Calculated properties

- 2-atom Zn cluster on the bare TiN(100) surface, best structure from the search, no reaction with the substrate: RPBE (remark: the same calculation in r2SCAN+rVV10 missed its lab check) energy per atom relative to the bulk metal 0.69 eV, binding energy per atom against free atoms (positive if bound) 0.05 eV
- 6-atom Mg cluster on the bare InP(110) surface, best structure from the search, no reaction with the substrate: r²SCAN+rVV10 (remark: this method missed its lab check; a larger cell may hold a lower, longer shape; the flat form isn't level) energy per atom relative to the bulk metal 0.01 eV, binding energy per atom against free atoms (positive if bound) 1.81 eV, energy to split into adsorbed clusters of 3 and 3 atoms 0.01 eV